Computed values

We ran LDA on monolayer ZrSSe on monolayer SnSe₂, S-Zr-Se from the bottom, in the stacking halfway between AbC AbC and AbC BcA (sites lettered from the bottom, anions in capitals, strained to a common lattice) (remark: not checked against measurements) and found that its ΔE_stack vs. AbC AbC is 23.72 meV per unit cell, its vertical separation between the closest atomic planes of neighboring layers is 2.979 Å and its potential step (top vacuum minus bottom vacuum) is -96.1 mV.